First-principles data

formula; space group; system; method; remark; calculated energy separation between the highest filled and lowest empty states [eV]
monoclinic Ga6AlCN6; C2, no. 5; middle pair; PBEsol0; -; 0.000
AgFeS2; I-42d; neutral S-on-Ag antisite, 40-atom cell; LDA; -; 0.063
Ga4Al3As6Sb; R3m; Ge substituting for Ga (site 1 of 4), 1 in 12; r²SCAN+D3(BJ); -; 0.000
tetragonal CuIn3P2S2; P-4m2, no. 115; gallium at the indium position (next to 2 P and 2 S), substitution level 1/12; LDA; -; 0.000
triclinic Cd4Hg2S3Te3; P1, no. 1; neutral missing cadmium atom (site 1 of 4), 24-atom supercell; BLYP; -; 0.000
W3MoS6Te2; P-6m2; neutral Mo-on-W antisite (next to 6 Te), 36-atom cell; r²SCANh; -; 0.188
trigonal TiSn3SSe7; P3m1, no. 156; nitrogen at the selenium position (site 4 of 7), substitution level 1/28; rVV10; -; 0.000
cubic NaHgPbSb; F-43m, no. 216; -; OFR2; -; 0.036
trigonal In3Ga3AsSb5; P3m1, no. 156; neutral indium-on-gallium antisite defect (site 3 of 3), 36-atom supercell; GAM; -; 0.000
Ga4Al2N3P3; P2; Si substituting for P (next to 4 Ga), 1 in 6; HSE06; -; 0.000
monoclinic Cd3Zn4O7; Cm, no. 8; manganese at the zinc position (site 3 of 4), substitution level 1/12; PBEsol; doubtful: the moment doesn't fit the electron count, so bands are partly filled on this k-mesh; 0.000
monoclinic BaNpP2O8; C2/c, no. 15; neutral missing barium atom, 48-atom supercell; PBEsol; -; 0.000